DFT results

* HfMoO4 (space group Cmmm, orthorhombic): r2SCAN0 computed band gap 2.5 eV
* Cs2LiBiF6 (space group Fm-3m): r²SCAN density 5.61 g/cm³, energy above competing phases 32 meV/atom, cohesive energy 3.91 eV/atom
* MnNi3Ga (space group Immm): r²SCAN bulk modulus 176 GPa
* SrNi2Ge (space group P63/mmc, hexagonal): r²SCAN shear modulus 36 GPa, Young's modulus 94 GPa
* Na2Mo3Te3O16 (space group C2, monoclinic): r²SCAN shear modulus 21 GPa, Young's modulus 52 GPa
* NbCoSi (space group Pnma, orthorhombic): r²SCAN formation energy -0.7 eV/atom
* Mg(NH3)2Cl2 (diamminemagnesium chloride) (space group Imma, orthorhombic): r2SCAN+rVV10 volume 11 Å³/atom
* ScBC (space group Cmcm, orthorhombic), compare: mixture: PBEsol against the same mixture relaxed again energy in PBEsol above the mixture of its competing phases 125 meV per atom
* K4ZrTe4 (space group P42/nmc, tetragonal): r2SCAN+rVV10 density 3.38 g/cm³, energy above competing phases -6 meV/atom, cohesive energy 3.41 eV/atom
* Ti2CoNi (211) surface (space group Fm-3m, cubic): r²SCAN surface energy 2.3 J/m2
* CaSiAs2 (space group I-42d, tetragonal): r²SCAN density 3.75 g/cm³, energy above competing phases 73 meV/atom, cohesive energy 3.82 eV/atom
* Ga4SnSb2Se (110) surface (space group I-42m, tetragonal): r2SCAN+rVV10 surface energy 0.7 J/m2
* wolframite-type MnMoO4 (space group P2/c): HSE06 largest atomic moment 4.15 μB, magnetisation 0.00 T, lead of parallel spins over the best other order -13 meV per magnetic atom
* MnCo5Al4 (space group R-3m, rhombohedral): r²SCAN density 6.66 g/cm³, energy above competing phases 12 meV/atom, cohesive energy 4.58 eV/atom, states at Fermi level 0.46 per eV per atom
* Al2IrO6 (space group P42/mnm): r²SCAN magnetic moment 0.0 μB/atom
* ZrFe5Si3 (space group P4/mmm, tetragonal): r2SCAN+DMFT at 600 K with a fixed double counting, paramagnetic paramagnet's gap by DMFT 0.0 eV, largest instantaneous local moment along one axis by DMFT 2.19 μB
* Ga2SnGeSe6 (space group Fdd2, orthorhombic): r2SCAN+rVV10 formation energy -0.5 eV/atom
* ScCoGe3 (110) surface (space group Cmmm, orthorhombic), no spin: r²SCAN surface energy 1.3 J/m2
* Co2V2O7 (cobalt(II) pyrovanadate) (space group P21/c, monoclinic): r2SCAN+U largest atomic moment 2.59 μB, magnetisation 0.00 T, lead of parallel spins over the best other order -3 meV per magnetic atom
* half-Heusler ScNiBi: HSE06 computed least direct gap 1.30 eV
* MgZnO2 (space group Pna21, orthorhombic): HSE06 formation energy -2.1 eV/atom
* Y2Fe2Cl (space group P63/mmc): r²SCAN shear modulus 29 GPa, Young's modulus 77 GPa
* KAs (space group P212121, orthorhombic): r²SCAN energy to give off solid As 0.67 eV per As atom, mass that the first step gives off as As 13.1 %
* CoPS (cobalt phosphosulphide) (space group P213, cubic): HSE06 computed least direct gap 2.46 eV